Computed values

We ran r2SCAN on Cu replacing Au (Cu(Au)) (12-fold site) in tetragonal Mg-Au-Al compound MgAu₅Al in P4/mmm, tetragonal (1 in 20) and found that its density of states within about 0.4 eV of the Fermi level is 0.279 states/eV per atom.
When Pb replacing Zr (Pb(Zr)) in trigonal zirconium titanium nitride (ZrTi₂N₃) in P-3m1, trigonal (1 in 8) is calculated with HSE06, the density of states within about 0.4 eV of the Fermi level is 0.297 states/eV per atom.
We ran HSE06 on a neutral Mg vacancy in Sr3MgP in Pm-3m (40-atom cell) and found that its density of states within about 0.4 eV of the Fermi level is 0.705 states/eV per atom.
When tetragonal strontium silver copper arsenide (Sr₂AgCu₃As₄) in P-4m2, tetragonal is calculated with v2-sregTM, the density of states within about 0.4 eV of the Fermi level is 0.339 states/eV per atom.
We ran r2SCAN+rVV10+SOC on Cd substituting for Bi in La2BiO2 in I4/mmm (1 in 5) and found that its density of states within about 0.4 eV of the Fermi level is 0.207 states/eV per atom.
We ran BEEF-vdW on W replacing Bi (W(Bi)) (9-fold site) in tetragonal barium bismuth oxide (Ba₇Bi₃O₂) in I4/mmm, tetragonal (1 in 6) and found that its density of states within about 0.4 eV of the Fermi level is 0.432 states/eV per atom.
When MgPdGa in P-6m2 is calculated with r2SCAN (remark: doubtful), the density of states within about 0.4 eV of the Fermi level is 0.307 states/eV per atom.
We ran r2SCAN on Si replacing Ge (Si(Ge)) in cubic plutonium germanide (PuGe₃) in Pm-3m, cubic (4.17% Si) (remark: not the ground state) and found that its density of states within about 0.4 eV of the Fermi level is 0.878 states/eV per atom, its spin polarisation near the Fermi level is 42.70 %, its net spin moment of the cell is 39.45 μB and its largest spin moment on one atom is 4.901 μB.
We ran r2SCAN on a neutral missing Ga atom (v(Ga)) (5-fold site) in tetragonal Ba-Mg-Ga-Al compound Ba₂MgGa₃Al₄ in P-4m2, tetragonal (30-atom cell) and found that its density of states within about 0.4 eV of the Fermi level is 0.333 states/eV per atom.
We ran HISS on Bi replacing As (Bi(As)) in trigonal molybdenum arsenide (MoAs) in P3m1, trigonal (1 in 18) and found that its density of states within about 0.4 eV of the Fermi level is 0.342 states/eV per atom.
We ran vdW-DF-C09 on cubic magnesium vanadium oxide (Mg₂VO₄) in Fd-3m, cubic and found that its density of states within about 0.4 eV of the Fermi level is 0.368 states/eV per atom, its spin polarisation near the Fermi level is 99.83 % and its largest spin moment on one atom is 0.939 μB.
When Zn replacing Cu (Zn(Cu)) (10-fold site) in monoclinic Ir-Cu-Al compound Ir₂Cu₃Al₅ in C2/m, monoclinic (1 in 12) is calculated with r2SCAN+SOC, the density of states within about 0.4 eV of the Fermi level is 0.305 states/eV per atom.
When InGe in P4/mmm is calculated with HSE06, the density of states within about 0.4 eV of the Fermi level is 0.419 states/eV per atom.
We ran r2SCAN on a neutral missing W atom (v(W)) (site 2 of 3) in orthorhombic TaW₃S₂Se₆ in Pmm2, orthorhombic (24-atom cell) and found that its density of states within about 0.4 eV of the Fermi level is 0.259 states/eV per atom.
When a neutral missing Zr atom (v(Zr)) (next to 8 Rh) in tetragonal Zr-Ru-Rh compound Zr₃RuRh₂ in P4/mmm, tetragonal (24-atom cell) is calculated with HSE06, the density of states within about 0.4 eV of the Fermi level is 0.533 states/eV per atom.
We ran HSE06 on tetragonal Rh-Pd-Zn compound Rh₂PdZn₃ in P4/mmm, tetragonal and found that its density of states within about 0.4 eV of the Fermi level is 0.296 states/eV per atom.